crystal  symmetry  system  method  remark  E_vac − E_F [eV]  lab value
tetragonal Hf5Mn4Ga (110)  P4/mmm  d_slab = 6.7 Å  r2SCAN meta-GGA  -  4.3  -
MnCo4Ni4  -  film, in (100) orientation,, approximately 11 Å thick, indexed in the ordered unit cell, with Pd on the outermost Ni sites  HSEsol  -  4.2  -
cubic Ta3Mo (110)  Fm-3m  d_slab = 9.2 Å  vdW-DF3-opt2  -  4.9  -
monoclinic ZrTiNbN3 (010)  C2/c  d_slab = 14.0 Å  HSE06 hybrid DFT  -  2.7  -
tetragonal BaCa2Mg (110)  P4mm  d_slab = 8.7 Å  HSE06 hybrid DFT  -  2.6  -
trigonal MgLaIr2Ge2 (10-10)  P-3m1  d_slab = 15.0 Å  rMS-RPBEl  -  4.4  -
tetragonal RuIr3 (110)  P4/mmm  d_slab = 7.6 Å  r2SCAN+SOC  -  5.5  -
trigonal HfZrNb2N4 (11-20)  P3m1  d_slab = 7.6 Å  HSEsol  -  3.9  -
tetragonal YTaGe (100)  P4/nmm  d_slab = 4.0 Å  HSEsol+SOC  -  3.4  -
ZrTe  -  (110) film, about 10 Å thick, with Se for the outermost Te  DFT-LDA  -  4.0  -
monoclinic Ta2Pd4Au3 (001)  C2/m  d_slab = 16.3 Å  r2SCAN+SOC  -  4.9  -
orthorhombic FeCo5Al6 (010)  Cmmm  d_slab = 18.0 Å  r2SCAN+rVV10  -  4.9  -
Pt4NiCu4  -  film, in (001) orientation,, approximately 7 Å thick, indexed in the ordered unit cell, with Li on the outermost Cu sites  HSE06 hybrid DFT  -  4.1  -
tetragonal BaYCo4P4 (101)  P4/mmm  d_slab = 10.6 Å  r2SCAN meta-GGA  -  4.4  -
Ca2PdAu  -  film, in (110) orientation,, approximately 10 Å thick, with Sc on the outermost Ca sites  DFT (PBEsol)  -  3.5  -
ScZrIn  -  film, in (100) orientation,, approximately 8 Å thick, with Ga on the outermost In sites  DFT (PBEsol)  -  3.3  -
tetragonal Y2ZrP3 (100)  I4/mmm  d_slab = 5.8 Å  DFT-LDA  -  4.0  -
tetragonal HfTaSi (001)  I4/mmm  d_slab = 14.5 Å  HSE06 hybrid DFT  -  3.2  -
rhombohedral Fe2O3 (10-11)  R-3c  d_slab = 5.8 Å  DFT (PBEsol)  -  5.2  Fe2O3 (γ, spinel type, Fd-3m): work function = 3.9 eV
D024 ZrPd3  P63/mmc  (0001) surface, 20.7 Å film  DFT (PBEsol)  -  4.7  -
rhombohedral Y4Pd2Ag (10-11)  R-3m  d_slab = 8.4 Å  DFT (PBEsol)  -  2.9  -
LaZnNiGe2  I-4m2  (100) surface, 8.3 Å film  vdW-DF2  -  4.1  -
orthorhombic Hf3SiN (110)  Cmcm  d_slab = 9.6 Å  r2SCAN+SOC  -  3.7  -
tetragonal SrLaGe4 (100)  I-4m2  d_slab = 11.2 Å  HSE06 hybrid DFT  -  3.3  -
monoclinic VSn4Se10  C2/m  2D form, number of layers: 1  r2SCAN+D3(BJ)  -  5.9  -
tetragonal Pt7Ga2Sn (100)  I4/mmm  d_slab = 8.1 Å  r2SCAN meta-GGA  -  5.0  -
HfTiV2Se8  C2/m  sheet, 1 layer  r2SCAN meta-GGA  -  5.7  -
monoclinic Zr2CoGe (001)  P21/m  d_slab = 13.7 Å  r2SCAN meta-GGA  -  2.9  -
FeNi2  -  (001) film, about 9 Å thick, with Pt for the outermost Fe  r2SCAN meta-GGA  -  5.1  -
Rh2CoAl  -  film, in (11-20) orientation,, ~8 Å thick  DFT (PBEsol)  -  4.5  -
monoclinic Pd5Ge (110)  C2/m  d_slab = 8.9 Å  HSE06 hybrid DFT  -  4.9  -
tetragonal SrVCoP2 (100)  I-4m2  d_slab = 7.6 Å  r2SCAN meta-GGA  doubtful  3.8  -